Computed values

Calculations on a Ga atom occupying a Si lattice site (Ga$_\text{Si}$) (next to 1 Ge and 3 Si) in Ge$_{2}$SiSn [P3m1, trigonal] (sublattice concentration 1/8) with PBEsol yield an a-axis lattice constant of 4.071 angstrom, a unit-cell parameter c of 13.77 angstrom, an average of the 4 shortest interatomic distances from the doping site of 2.450 angstrom and a change in average atomic volume of 0.338 %.

With BEEF-vdW, we obtain for B$_{15}$Ga$_{3}$O$_{2}$P$_{16}$ [P3, trigonal] (two widely spaced dopants) a DOS within ~0.4 eV of E$_{F}$ of 0.102 states/eV per atom.

Calculations on Al$_{2}$MgSi$_{2}$Sr [P$\bar{3}$m1, trigonal] with PET-MAD-S 1.6 (machine-learned potential) yield a heat of formation of -0.20 eV per atom.

Calculations on a vanadium atom occupying an Ag lattice site in chalcopyrite silver indium sulfide (sublattice concentration 1/8) with HSE06 (remark: doubtful: the moment doesn't fit the electron count, so bands are partly filled on this k-mesh) yield a calculated maximum bandgap in the neighbourhood of the Fermi energy of 0.607 eV, a calculated gap between the highest occupied and lowest unoccupied levels of 0.000 eV, a net spin magnetisation per cell of 3.75 μ_B and a maximum site-projected spin moment of 2.833 μ_B. Experiment gives undoped AgInS2 (chalcopyrite, I-42d) a band gap of 1.9 eV (298 K, low-temperature form).

With r²SCAN, we obtain for a neutral Mg-on-Ag antisite (Mg$_\text{Ag}$) in AgMg$_{4}$Pd$_{2}$Rh [R$\bar{3}$m, rhombohedral] (vs. pure elements, 32 atoms/cell) a ΔE$_{f}$ of 0.41 eV.

With PBEsol, we obtain for a Cu atom occupying a Mn lattice site (Cu$_\text{Mn}$) (15-fold site) in Mn$_{5}$Si$_{3}$ [P6$_{3}$/mcm, hexagonal] (sublattice concentration 1/20) (remark: doubtful) a DOS within ~0.4 eV of E$_{F}$ of 1.063 states/eV per atom, a DOS spin polarization near E$_{F}$ of -7.16 % and a maximum site-projected spin moment of 1.745 μ_B.

Calculations on AsLa$_{8}$S$_{3}$Sb$_{4}$ [C2/m, monoclinic] with PBEsol yield a DOS within ~0.4 eV of E$_{F}$ of 0.392 states/eV per atom, a polycrystalline shear modulus in the Voigt-Reuss-Hill approximation of 37.05 GPa, an E$_{VRH}$ of 93.96 GPa, an enthalpy of mixing ΔH$_{mix}$ from the R$\bar{3}$m end members La$_{8}$As$_{5}$S$_{3}$ and La$_{8}$Sb$_{5}$S$_{3}$ of 19.24 meV atom⁻¹, a Poisson's ratio ν$_{H}$ in the Hill approximation of 0.268 and a v$_{L}$ (polycrystal) of 4.341 km/s.

With r²SCAN, we obtain for a (0001) slab of Al$_{2}$Pt$_{3}$ [P6$_{3}$/mmc, hexagonal] (t$_{film}$ = 19.4 Å) an avg. NN distance r$_{NN}$ of 2.541 angstrom, a slab thickness between the outermost nuclei of 17.09 angstrom and a closest atom–atom distance of 2.471 angstrom.